Calculated properties

| formula | symmetry | functional | result | experiment |
|---|---|---|---|---|
| Co3Ru3Ta2 | Fmmm | r²SCAN | crystallographic density Dx 13.25 g/cc; avg. NN distance rNN 2.648 angstrom; unit-cell parameter a 7.474 angstrom; unit cell dimension b 7.506 angstrom; lattice parameter c 7.521 angstrom; average distance from Co to its 12 nearest neighbors 2.652 angstrom | - |
| Zr2CSn MAX phase | P63/mmc | GGA-PBEsol | crystallographic density Dx 7.390 g/cc; avg. NN distance rNN 2.490 angstrom; unit-cell parameter a 3.339 angstrom; lattice parameter c 14.57 angstrom; mean distance between the zirconium site and the 3 closest atoms 2.294 angstrom | density 7.2 g/cm³ (theoretical density from lattice parameters), a = 3.358, c = 14.57 Å (211 MAX phase) |
| HfN2Nb | Pmma | r²SCAN | crystallographic density Dx 11.16 g/cc; avg. NN distance rNN 2.235 angstrom; unit-cell parameter a 5.510 angstrom; unit cell dimension b 3.055 angstrom; lattice parameter c 5.292 angstrom; mean distance between the hafnium site and the 6 closest atoms 2.238 angstrom | - |
| Sc2As | P-62m | r²SCAN | crystallographic density Dx 4.583 g/cc; avg. NN distance rNN 2.792 angstrom; unit-cell parameter a 7.318 angstrom; lattice parameter c 3.862 angstrom; mean radius of the first coordination shell around the scandium site 3.069 angstrom | - |
| Ca3SeTe2 | Immm | r²SCAN | crystallographic density Dx 4.146 g/cc; avg. NN distance rNN 3.069 angstrom; unit-cell parameter a 4.393 angstrom; unit cell dimension b 6.256 angstrom; lattice parameter c 13.25 angstrom; mean distance between the calcium site and the 6 closest atoms 3.121 angstrom | - |
| AlAsPSc | P3m1 | r²SCAN | crystallographic density Dx 3.021 g/cc; avg. NN distance rNN 2.461 angstrom; unit-cell parameter a 4.084 angstrom; lattice parameter c 13.53 angstrom; mean distance between the scandium site and the 4 closest atoms 2.570 angstrom | - |
| GeS6Sn2 | R-3 | r2SCAN+D3(BJ) | crystallographic density Dx 4.234 g/cc; avg. NN distance rNN 2.457 angstrom; unit-cell parameter a 6.198 angstrom; lattice parameter c 17.77 angstrom; mean distance between the germanium site and the 6 closest atoms 2.428 angstrom | - |
| H2HfTe | R3m | HSE | crystallographic density Dx 9.319 g/cc; avg. NN distance rNN 2.244 angstrom; unit-cell parameter a 3.577 angstrom; lattice parameter c 14.87 angstrom; mean distance between the tellurium site and the 14 closest atoms 3.058 angstrom | - |
| Ta3TiCo2 | Fmm2 | r²SCAN | crystallographic density Dx 13.01 g/cc; avg. NN distance rNN 2.548 angstrom; average distance from Ta to its 15 nearest neighbors 2.956 angstrom; average distance from Ti to its 15 nearest neighbors 2.954 angstrom | - |
| VSb2 | I4/mcm | r²SCAN | crystallographic density Dx 8.132 g/cc; avg. NN distance rNN 2.826 angstrom; unit-cell parameter a 6.567 angstrom; lattice parameter c 5.577 angstrom; mean distance between the vanadium site and the 10 closest atoms 2.834 angstrom | a = 6.54, c = 5.62 Å (CuAl2 type (C16)) |
| MoOBr2I2 | C2/m | r2SCAN+rVV10 | crystallographic density Dx 5.238 g/cc; avg. NN distance rNN 2.354 angstrom; unit-cell parameter a 13.15 angstrom; unit cell dimension b 3.747 angstrom; lattice parameter c 9.144 angstrom; cell angle beta (conventional cell) 132.3 degrees | - |
| As2O8Zn3 | P-1 | r²SCAN | crystallographic density Dx 4.991 g/cc; avg. NN distance rNN 1.751 angstrom; unit-cell parameter a 5.149 angstrom; unit cell dimension b 5.255 angstrom; lattice parameter c 6.674 angstrom; mean distance between the zinc site and the 4 closest atoms 2.017 angstrom | As2O8Zn3 (phase not stated): density 4.913 g/cm³ (288 K) |